Simulation summary

We ran LC-ωPBE-D3(BJ)/SMD//B3LYP-D4 with no outer waters on the aqueous complexation of the [Ni(C$_5$H$_7$O$_2$)(H$_2$O)$_4$]⁺ cation by the C$_5$H$_7$O$_2$⁻ anion to produce [Ni(C$_5$H$_7$O$_2$)$_2$(H$_2$O)$_2$] + 2 H$_2$O (ligand, in any protonation state: acetylacetonate) (remark: the same calculation in ωB97M-V/SMD missed its lab check; the method's mean absolute error on like measurements is 10.4 log units) and found that its log10 K$_{assoc}$ at T = 25 °C is 12.2.

When the reaction [Pb(C$_2$H$_7$NO)(H$_2$O)$_3$]²⁺ + C$_2$H$_7$NO ⇌ [Pb(C$_2$H$_7$NO)$_2$(H$_2$O)$_2$]²⁺ + H$_2$O in aqueous solution (ligand, in any protonation state: ethanolamine) is calculated with PBE0-D3(BJ)/SMD//B3LYP-D4 with 12 explicit outer waters (remark: the same calculation in ωB97M-V/SMD missed its lab check; the method's mean absolute error on like measurements is 3.3 log units; a structure keeps a stray imaginary mode), the log10 K$_{assoc}$ at T = 25 °C is 2.8.

We ran ωB97M-V/SMD//B3LYP-D4 with 12 explicit outer waters on [Ga(H$_2$O)$_6$]³⁺(aq) + C$_6$H$_{18}$N$_4$(aq) ⇌ [Ga(C$_6$H$_{19}$N$_4$)(OH)(H$_2$O)$_2$]³⁺(aq) + 3 H$_2$O (ligand, in any protonation state: triethylenetetramine) (remark: this method missed its lab check; the method's mean absolute error on like measurements is 2.5 log units) and found that its log10 K$_{assoc}$ at T = 25 °C is 22.2 and its standard reaction Gibbs energy at 25 °C is -126.8 kJ/mol.

We ran PBE0-D3(BJ)/SMD//B3LYP-D4 with 12 explicit outer waters on the aqueous complexation reaction Pd(CH$_3$N$_5$)(OH)(H$_2$O)$_2$⁺ + CH$_2$N$_5$⁻ = Pd(CH$_2$N$_5$)(CH$_3$N$_5$)(OH)(H$_2$O)⁰ + H$_2$O (ligand, in any protonation state: 5-aminotetrazolate) (remark: the same calculation in ωB97M-V/SMD missed its lab check; the method's mean absolute error on like measurements is 3.3 log units) and found that its log10 K$_{assoc}$ at T = 25 °C is 8.3.

We ran PBE0-D3(BJ)/SMD//B3LYP-D4 with no outer waters on the reaction [In(C$_5$H$_7$O$_2$)(H$_2$O)$_4$]²⁺ + C$_5$H$_7$O$_2$⁻ ⇌ [In(C$_5$H$_7$O$_2$)$_2$(H$_2$O)$_2$]⁺ + 2 H$_2$O in aqueous solution (ligand, in any protonation state: acetylacetonate) (remark: the same calculation in ωB97M-V/SMD missed its lab check; the method's mean absolute error on like measurements is 10.0 log units; a structure keeps a stray imaginary mode) and found that its log10 K$_{assoc}$ at T = 25 °C is 17.3.

We ran LC-ωPBE-D3(BJ)/SMD//B3LYP-D4 with no outer waters on [Cu(H$_2$O)$_6$]²⁺ + C$_6$H$_{15}$NO$_3$ = [Cu(C$_6$H$_{15}$NO$_3$)(H$_2$O)]²⁺ + 5 H$_2$O (aqueous) (ligand, in any protonation state: triethanolamine) (remark: the same calculation in ωB97M-V/SMD missed its lab check; the method's mean absolute error on like measurements is 10.4 log units; a structure keeps a stray imaginary mode) and found that its log10 K$_{assoc}$ at T = 25 °C is 18.8.

When complex formation in water (SO$_4$²⁻ + [Ti(H$_2$O)$_6$]³⁺ ⇌ [Ti(SO$_4$)(H$_2$O)$_5$]⁺ + H$_2$O) (ligand, in any protonation state: sulfate) is calculated with ωB97M-V/SMD//B3LYP-D4 with no outer waters (remark: this method missed its lab check; the method's mean absolute error on like measurements is 9.3 log units), the log10 K$_{assoc}$ at T = 25 °C is 16.8 and the standard reaction Gibbs energy at 25 °C is -95.7 kJ/mol.

We ran PBE0-D3(BJ)/SMD//B3LYP-D4 with 12 explicit outer waters on the aqueous complexation reaction Ga(H$_2$PO$_4$)$_2$(H$_2$O)$_4$⁺ + H$_2$PO$_4$⁻ = Ga(H$_2$PO$_4$)$_3$(H$_2$O)$_3$⁰ + H$_2$O (ligand, in any protonation state: phosphate) (remark: the same calculation in ωB97M-V/SMD missed its lab check; the method's mean absolute error on like measurements is 3.3 log units) and found that its log10 K$_{assoc}$ at T = 25 °C is 1.9.